HgMg2Se3 (010) surface [Cc], t_film = 19.1 Å by PBEsol → ionization potential 6.03 eV
HgMnRb2Cl6 [Fm-3m] by HSE06 (remark: not the ground state) → formation energy -1.54 eV per atom
Ni2Co2Ru3 (010) surface [Cm], t_film = 6.4 Å by r2SCAN → density of states within about 0.2 eV of the Fermi level 1.257 states/eV per atom, spin polarisation near the Fermi level -14.85 %, largest spin moment on one atom 2.030 μB
ScRu2Ga2 [P4/mbm], neutral Sc-on-Ga antisite, 30-atom cell, from the pure elements by PET-OMAD-S (machine-learned potential) (remark: doubtful: the cell's symmetry or starting geometry may have kept it from a lower structure) → formation energy 0.29 eV
ordered Sn0.5Ge3.5C (100) surface [I-4m2], t_film = 3.7 Å by PBEsol → surface energy 0.65 J/m²
Sr2NH (strontium nitride hydride) [R-3m], neutral Sr vacancy, 28-atom simulation cell by r2SCAN+rVV10 → net spin moment of the cell 2 μB, largest spin moment on one atom 0.595 μB
SnAgSb [F-43m], neutral Sb vacancy, pure-element reservoirs, 24-atom supercell by r2SCAN → formation energy 0.77 eV
Ag2RhSr4 (110) surface [C2/m], t_film = 8.8 Å by SOGGA → theoretical band gap 0.00 eV
AgPd5 (110) surface [P4/mmm], t_film = 11.7 Å by HSE06 → theoretical band gap 0.00 eV
ordered In0.25Al0.75P0.5As0.5 (11-20) surface [R3m], t_film = 6.0 Å by HSE12+SOC → theoretical smallest direct gap 1.360 eV
BaHAt (100) surface [P4/nmm], t_film = 14.2 Å by PET-MAD-S 1.6 (machine-learned potential) → surface energy 0.34 J/m²
TiSc4Sb5 [I4/mmm] by HSE06 → theoretical band gap 0.00 eV
Sn2Se3 [Pnma], (010) surface, 8.0 Å film by HSE06 (remark: doubtful: the cells may differ in a second way, such as a distortion that only some of them made, so their differences needn't come from the stated change) → ionization potential 6.08 eV
Ni8Ti15La [Imm2] by optPBE-vdW → density of states within about 0.4 eV of the Fermi level 1.524 states/eV per atom
In2Pd3Sb [Cmcm] by PET-OMat-S (machine-learned potential) → lowest optical phonon at the zone centre (negative if imaginary) 45.52 cm⁻¹
Y6SiS5 [C2/m] by PBEsol → formation energy -1.97 eV per atom
ZrIn2Cl6 (001) surface [C2/m], t_film = 22.9 Å by PBEsol (remark: doubtful: the cell may not be fully relaxed) → theoretical band gap 2.42 eV
GeSi5C5Sn [Pm] by r2SCAN → lattice constant a 5.803 Å, lattice constant b 3.259 Å, lattice constant c 8.035 Å
InScLa2O6 [P21/c], substitutional Zr on the In site, substitution level 1/4 by r2SCAN+rVV10 (remark: doubtful: it includes the strain energy of another functional's geometry) → substitution energy -3.09 eV
WNb2TaS8 [Pmm2], substitutional As on the S site (next to 1 Nb and 2 Ta), substitution level 1/16 by HSE06 (remark: doubtful: it includes the strain energy of another functional's geometry) → substitution energy 2.30 eV
Ru2SrO6 (10-11) surface [P63/mcm], t_film = 4.1 Å by HISS → ionization potential 6.60 eV
Ba2P7I [P21/m], substitutional Se on the P site (site 5 of 5), substitution level 1/28 by AM05 → net spin moment of the cell 1 μB, largest spin moment on one atom 0.314 μB
CoBaKH6 [F-43m], neutral K vacancy, 36-atom simulation cell by r2SCAN+rVV10 → net spin moment of the cell 1 μB, largest spin moment on one atom 0.250 μB
RhCrHf2 (110) surface [P4/mmm], t_film = 4.5 Å by HISS → net magnetic moment 0.86 μB per atom